With r2SCAN meta-GGA, we obtain for cubic CsGeCl₃ a volume of 29 Å³/atom.
Calculations on trigonal Sn₄CuAu₃ [#164] (-2% biaxial strain in the (0001) plane) with PET-OMat-S (machine-learned potential) yield a volume of 22 Å³/atom.
With DFT (PBEsol), we obtain for Ti3AlC2 [P63/mmc] (-0.5% biaxial strain in the (0001) plane) a volume of 12 Å³/atom.
With MACE-MPA-0+D3(BJ) (machine-learned potential), we obtain for ZrS2 [P21/c] a volume of 19 Å³/atom.